Calculated properties

Ti2VN3 [I4/mmm], Co substituting for V, 1 in 5
functional: r2SCAN
unit-cell edge length a: 2.964 Å
lattice parameter c: 12.63 Å
doped-site bond distance d_avg, averaged over the 6 nearest neighbours: 2.094 Å
per-atom volume change ΔV/V_0: -0.143 %

trigonal ordered MgS0.5Te0.5 [P3m1, #156]
functional: LDA
remark: doubtful: it includes the strain energy of another functional's geometry
enthalpy of formation: -1.14 eV per atom